First-principles data

compound; symmetry; system; method; remark; result
α-quartz SiO2; P3221; interstitial C, charge 0; r2SCAN; such values missed their lab check; "defect-induced change in the 1s binding energy of one oxygen atom 0.6 Å from the center of the defect (initial-state model, relative to the perfect crystal) 0.26 eV; O 1s binding-energy shift from the defect-free crystal in the initial-state approximation (average of 2 atoms 2.8 Å from the defect center) 0.00 eV; defect-induced change in the 1s binding energy of one oxygen atom 2.9 Å from the center of the defect (initial-state model, relative to the perfect crystal) 0.14 eV; defect-induced change in the 1s binding energy of one oxygen atom 3.0 Å from the center of the defect (initial-state model, relative to the perfect crystal) -0.09 eV; initial-state O 1s BE shift vs. pristine bulk (one atom at 3.1 Å from the defect center, lower-valued of 2 distinct environments there) -0.15 eV; O 1s BE shift vs. defect-free bulk in the initial-state approximation (single atom 3.1 Å from the defect centre, higher-valued of 2 environments at this distance) -0.03 eV"
gas-phase reaction TaF4(NEtMe) → TaF4(NHMe) + C2H4; -; -; r2SCAN-D4//PBE0-D3(BJ); not checked against measurements; one-step activation enthalpy at 298 K 271.5 kJ/mol
low-density amorphous InGaZnO4 (5.24 g/cm³); -; "O atom (bonded to 2 In and 1 Zn; 3.50 Å from the defect) at an O vacancy holding one H (charge +1; as H on metal; the missing O was bonded to 1 In, 1 Ga and 1 Zn; nearest metals Ga at 1.5 Å, Zn at 2.4 Å, In at 3.3 Å, Zn at 3.4 Å and Zn at 3.4 Å)"; HSE06 on r2SCAN geometries; "such values missed their lab check; a learned potential made the glass"; ¹⁷O NMR quadrupolar coupling parameter C_Q 4.65 MHz
bare W(110) against amorphous Si3N4 having 4.3 NH2 and 4.3 NH sites per nm²; -; "initial uptake of tetrakis(dimethylamido)hafnium after the inhibitor chlorotrimethylsilane (100 Pa; a layer with a one-molecule gap in each cell wherever it stays), p_precursor = 10 Pa"; transition-state theory on r2SCAN+rVV10 (no better than guessing on published processes); "this method missed its lab check on sticking probabilities; first steps on ideal surfaces, not a film's selectivity; one patch of a glass that a learned potential made; the slab has a lower form; this approach missed its lab check on selectivity; uptake on W(110) may be too high"; "log10[uptake rate on W(110) / uptake rate on Si3N4] at 150 °C 0.8; log10[uptake rate on W(110) / uptake rate on Si3N4] at 250 °C 2.3; log10[uptake rate on W(110) / uptake rate on Si3N4] at 350 °C 3.5"
the reaction CHC* → C2* + H* on Mo(110) precovered with 14.3 O per nm²; -; 1.12 nm² cell; optB88-vdW//rev-vdW-DF2; "the same calculation in rev-vdW-DF2 missed its lab check on clean surfaces' barriers; the surface itself rearranges; the layer rearranges into a higher form than its reference, and a lower one may exist; an adsorbed atom has sunk below the surface; the search may have missed a lower arrangement of the layer; no saddle, and the path may rise further"; proposed-path peak energy vs. separately adsorbed products 1.72 eV
surface reaction CH2* → CH* + H* on the Si-terminated PtSi(011) surface (axes b < a < c); -; -; harmonic transition-state theory on optB88-vdW//rev-vdW-DF2; the same calculation in rev-vdW-DF2 missed its lab check on barriers; "log10 of the forward rate coefficient in s⁻¹ at 200 °C -5.0; log10 of the forward rate coefficient in s⁻¹ at 300 °C -1.8; log10 of the forward rate coefficient in s⁻¹ at 400 °C 0.5"
Mo monomer on bare RuAl(110); -; -; rev-vdW-DF2; -; "closest Ru separation at the energetically most favourable adsorption site 2.28 Å; elevation above the unadsorbed surface's outermost atom at the energetically lowest site 1.63 Å; Bader charge at the most stable site -0.16 e; adatom local spin magnetic moment, magnitude, by Hirshfeld analysis at the energetically most favourable site 0.00 Bohr magnetons"
an O vacancy in amorphous In-Ga-Zn oxide (In:Ga:Zn = 2:1:3); -; 162-atom sample no. 1; r2SCAN; "a learned potential made the glass; not checked against measurements; the RPA puts such levels lower in energy; the neutral vacancy may ionise in a larger cell"; (+2/0) charge transition level below the conduction band minimum, between the most stable site of each charge state -0.69 eV
dinickel silicide; Pnma; hop of a host Ni atom into an adjacent Ni vacancy, jump distance 2.54 Å, (Δx, Δy, Δz) = (-0.5, 0, -0.09) fractional, symmetry-equivalent Ni 4c start and end sites, dNN(Ni-Si) = 2.32 Å; RPBE + a wind-force scattering model; "the same calculation in r2SCAN missed its lab check; its sign is often wrong in transition metals"; K (= Z*w·ρ, j ∥ jump direction, negative along the electron flow) -170 μΩ cm
hydroxylated monoclinic HfO2(-111) surface (2.3 terminal OH/nm², 2.3 bridging OH/nm²); -; "surface Hf atom (bonded to 6 O, and to N of the adsorbate; 1.5 Å below the adsorbate-free surface's top heavy atom) beside intact adsorbed SiMe3(NHSiMe3), 0.76 nm⁻² coverage"; r2SCAN ΔSCF on r2SCAN+rVV10 geometries; "its lab check passed, but had no case like this; its calibration, in a metal, may not carry over; less sure for a transition metal in a compound"; Hf 4f7/2 binding energy (referenced to the vacuum level of the adsorbate-free surface, calibrated to one measured line) 21.46 eV
the aqueous cleavage of the Ga-P bond of Ga(OH)2(H2O)-PH2 (a cluster model of GaP) by HBr; -; 3 further explicit waters, etchant at 1 mol/L, its parts already together, a path on which the metal first binds the new group; LC-ωPBE-D3(BJ)/SMD//B3LYP-D4; "this method missed its lab check; the change with temperature is unreliable; the metal has fewer neighbors than in many solids, so may react far more easily than its film; the metal may hold too few waters; ωB97M-V's barriers on metals are below measured ones"; log₁₀(k_TST/s⁻¹) per bond (80 °C, [preassociated etchant] = 1 M) 3.7
monoclinic P21/c Hf0.5Zr0.5O2 with 6.25% cation-site Zn doping and 3.12% of O sites vacant for charge compensation; -; cell and ions relaxed to zero stress, single Hf15Zr15Zn2O62 SQS cell; LDA; -; "average clamped static dielectric constant 18.0; lowest principal low-frequency permittivity at constant strain, electronic plus ionic 15.2; ε2^S (static, ε1^S ≤ ε2^S ≤ ε3^S, principal values) 18.8; largest principal static dielectric constant at fixed strain 19.9"